r2SCAN+rVV10 gives a slab model of the orthorhombic Pca21 HfO2 (101) surface (free-standing, 8 cation layers) (polar axis c, with 3 HCl taken up on each face per 36 Å² cell) (remark: not checked against measurements; it may have no barrier to the lower form; only metastable) an average length of the bond from H2O to its 1 coordinating metal ion at the positive polar termination of 2.16 Å and a Bader charge averaged over H2O species bonded to 1 cation at the surface with positive bound charge of 0.05 e.